Calculated properties

Compound; Symmetry; System; Functional; Remark; Nearest-neighbor Mn-P distance (charge state +1) [Å]; Δr(Mn) from the lattice site, q = +1 [Å]; Nearest-neighbor Mn-P distance (charge state 0) [Å]; Δr(Mn) from the lattice site, q = 0 [Å]; Nearest-neighbor Mn-P distance (charge state -1) [Å]; Δr(Mn) from the lattice site, q = -1 [Å]
Ga3AlP4; P-43m; Mn on Al's site, an ordered alloy; DD-RSH-CAM; this charge state isn't settled; 2.42; 0.02; 2.44; 0.00; 2.45; 0.00